First-principles data

SiCl4* dissociation into SiCl3* and Cl* on the Si-terminated (112) surface of tetragonal MoSi2 with 6.5 preadsorbed Br atoms per nm², slab cell with a surface area of 1.24 nm² by harmonic transition-state theory on r²SCAN+rVV10//rev-vdW-DF2 (remark: the same calculation in rev-vdW-DF2 missed its lab check on clean surfaces' barriers; the layer has a lower arrangement that the search missed; the surface itself rearranges; the layer rearranges into a higher form than its reference, and a lower one may exist; may be too fast, as any rise to the separated fragments isn't counted) → log10 of the reactive sticking coefficient at 300 °C, neglecting site blocking by the layer -18.9
reaction TiCl4* → TiCl3* + Cl* on Al-terminated γ-TiAl(110) precovered with 8.8 Cl per nm², slab cell with a surface area of 1.37 nm² by harmonic transition-state theory on RPBE//rev-vdW-DF2 (remark: the layer has a lower arrangement that the search missed; the surface itself rearranges; the layer rearranges into a higher form than its reference, and a lower one may exist; the search may have missed a lower arrangement of the layer; may include a further rebuilding of the surface; the layer is metastable; only an estimate, as no saddle converged; may be too fast, as any rise to the separated fragments isn't counted) → log10 of the reactive sticking coefficient at 300 °C, neglecting site blocking by the layer -47.0
HCOOH* → HCOO* + H* on Rh(211) at a MeCp precoverage of 1.7 nm⁻², slab cell with a surface area of 1.78 nm² by harmonic transition-state theory on rev-vdW-DF2 (remark: this method missed its lab check on clean surfaces' barriers; the layer has a lower arrangement that the search missed; any barrier to entering the layer is left out) → log10 of the reactive sticking coefficient at 300 °C, neglecting site blocking by the layer 0.0
SiCl2SiCl3–Cl bond-breaking step Si2Cl6* → SiCl2SiCl3* + Cl* on Si-terminated CoSi2(111) with 5.4 CH2CHCH2 nm⁻² preadsorbed, slab cell with a surface area of 1.12 nm² by harmonic transition-state theory on rev-vdW-DF2 (remark: this method missed its lab check on clean surfaces' barriers; the barrier may be too high, as the path starts above the reactants' lowest state; the surface itself rearranges; the layer rearranges into a higher form than its reference, and a lower one may exist; the barrier may be too low, as DFT didn't follow the whole path; may be too fast, as any rise to the separated fragments isn't counted) → log10 of the reactive sticking coefficient at 300 °C, neglecting site blocking by the layer -11.0
the reaction MoCl5* → MoCl4* + Cl* on Mo(321) precovered with 5.4 Al per nm², 1.11 nm² cell by harmonic transition-state theory on rev-vdW-DF2 (remark: this method missed its lab check on clean surfaces' barriers; may be too fast, as any rise to the separated fragments isn't counted) → log10 of the reactive sticking coefficient at 300 °C 0.0
decomposition of surface-bound CH3CH2OH to surface-bound CH3CHOH and H on Ru(0001) with 11.8 coadsorbed F atoms per nm², slab cell with a surface area of 1.02 nm² by harmonic transition-state theory on rev-vdW-DF2 (remark: this method missed its lab check on clean surfaces' barriers; any barrier to entering the layer is left out) → log10 of the reactive sticking coefficient at 300 °C, neglecting site blocking by the layer -6.6
HCl dissociation (HCl* → Cl* + H*) on Al3Ti(110), Al terminated, at a Cl precoverage of 11.4 per nm², slab cell with a surface area of 1.4 nm² by harmonic transition-state theory on r²SCAN+rVV10//rev-vdW-DF2 (remark: the same calculation in rev-vdW-DF2 missed its lab check on clean surfaces' barriers; the layer has a lower arrangement that the search missed; the surface itself rearranges; counts from the reactant's rearranged layer; the top may be too high, as its layer is in a higher form than the reactant's; may include a further rebuilding of the surface) → log10 of the reactive sticking coefficient at 300 °C, neglecting site blocking by the layer -5.4
reaction HCl* → Cl* + H* on Si-terminated IrSi(011) (axes b < a < c) precovered with 5.1 OH per nm², slab cell with a surface area of 1.57 nm² by harmonic transition-state theory on RPBE//rev-vdW-DF2 (remark: any barrier to entering the layer is left out) → log10 of the reactive sticking coefficient at 300 °C, neglecting site blocking by the layer -5.0